DFT results

We ran PBEsol on rescaled r2SCAN geometries on a freestanding 1.24-nm-thick (010)-oriented thin film of TiSi2 (Fddd) (with a the shortest axis and c the longest, 18 atomic layers, both faces Si-terminated and cut 0.72 Å above the next Ti layer, with 4.9 H atoms/nm² adsorbed in an ordered layer on the top face) and found that its density of states at the Fermi energy per conductor atom is 0.474 states/(eV atom).
We ran PBEsol on amorphous Ru36Si54N10 (melt-quenched) (remark: a learned potential made the glass) and found that its density of states at the Fermi level is 0.27 states/(eV atom).
We ran PBEsol + non-self-consistent spin-orbit coupling on rescaled r2SCAN geometries on a freestanding 2.96-nm-thick (101)-oriented thin film of HfAl3 (I4/mmm) (D022 structure, 33 atomic layers, both faces Al-terminated and cut 0.90 Å above the next Al layer) (remark: partly reconstructed from the ideal cut) and found that its density of states at the Fermi level is 0.296 states/(eV atom).
When a free-standing 0.97 nm thick (010) film of HfSi2 (Cmcm) (6 atomic layers, both faces Si-terminated and cut 2.10 Å above the next Hf layer) is calculated with RPBE on rescaled r2SCAN geometries, the density of states at the Fermi level is 0.719 states/(eV atom).